Simulation summary

formula & space group & functional & result \\
\hline
Au$_{6}$RhMn$_{2}$ & #12 & DFT (r2SCAN) & average Bader charge of Mn 1.04 e; average Bader charge of Rh -0.22 e; average Bader charge of Au -0.31 e \\
Ca$_{2}$Sr$_{13}$ & #2 & DFT (r2SCAN) & shear modulus G 5.3 GPa; Young's modulus E 13.9 GPa; Poisson coefficient 0.31; density ρ 2.47 g/cm3; bulk modulus (K) 12.3 GPa; universal anisotropy index A^U 3.6 \\
Ir$_{3}$Rh$_{3}$Np$_{2}$ & #47 & DFT (r2SCAN) & magnitude of the Np spin magnetic moment with spin-orbit coupling 2.27 Bohr magnetons \\
Fe$_{2}$K$_{4}$O$_{5}$ & #14 & r2SCAN+U & avg. Bader vol. (K) 19.4 Å^3; avg. Bader vol. (Fe) 10.1 Å^3; avg. Bader vol. (O) 17.2 Å^3 \\
BaSrAg$_{2}$Se$_{2}$F$_{2}$ & P4mm & DFT (r2SCAN) & Ag 4d orbital occupancy per atom 9.9; occupied Ag 4d band centre relative to the VBM -3.57 eV; Ba 5p orbital occupancy per atom 6.0; occupied Ba 5p band centre relative to the VBM -12.42 eV; Se 4p orbital occupancy per atom 5.1; occupied Se 4p band centre relative to the VBM -2.18 eV \\
ErTl$_{3}$Br$_{6}$ & #5 & r2SCAN+rVV10 & volume per atom 37.4 Å³ per atom \\
SnAgPd$_{14}$ & #123 & DFT (r2SCAN) & volume per atom 15.3 Å³ per atom \\
C$_{16}$H$_{10}$ClNO$_{2}$ & #2 & r2SCAN+rVV10 & volume per atom 10.3 Å³ per atom \\
Au$_{5}$Cu$_{5}$La$_{2}$ & #47 & DFT (r2SCAN) & C$_{abs}$/V of a small sphere in water (400–700 nm) 24 μm²/μm³; C$_{abs}$/V of a small sphere in water (700–1350 nm) 5.5 μm²/μm³ \\
MnScInF6 & P312 & r2SCAN+U & shear modulus G 10.4 GPa; Young's modulus E 28.2 GPa; Poisson coefficient 0.36; density ρ 3.48 g/cm3; bulk modulus (K) 26.2 GPa; universal anisotropy index A^U 1.5 \\
C$_{20}$H$_{22}$MnN$_{12}$O$_{4}$ & #2 & r2SCAN+rVV10 & local magnetic moment on Mn 4.24 Bohr magnetons \\
Cu$_{2}$Ni & #63 & DFT (r2SCAN) & EFG tensor eigenvalue V$_{zz}$ for Ni -0.37 ×10²¹ V/m²; Ni quadrupolar asymmetry parameter η$_{Q}$ 0.44; magnitude of the Ni quadrupole coupling constant 1.43 MHz; highest ν$_{NQR}$(Ni) 0.739 MHz; EFG tensor eigenvalue V$_{zz}$ for Cu -0.20 ×10²¹ V/m²; Cu quadrupolar asymmetry parameter η$_{Q}$ 0.61 \\
K$_{6}$U$_{5}$O$_{23}$As$_{2}$ & #14 & DFT (r2SCAN) & ΔE(VB1–VB2) 0.00 eV \\
RuFe$_{3}$Sc$_{2}$ & #194 & DFT (r2SCAN) & magnetization 0.80 T; spin polarisation at the Fermi level -18 % \\
Pt$_{2}$LaSr & #11 & DFT (r2SCAN) & ħω_p 3.62 eV; v$_{F}$,rms 5.20 ×10⁵ m/s; ρ·λ 21.0 ×10⁻¹⁶ Ω m²; lowest Drude plasma frequency 3.36 eV; ħω_p (max) 3.83 eV; electrical resistivity times electron mean free path (ρ·λ) for transport along the best axis 19.4 ×10⁻¹⁶ Ω m² \\
NaMgAl(SO4)3 & R3c & DFT (r2SCAN) & electron effective mass m* 0.54 mₑ \\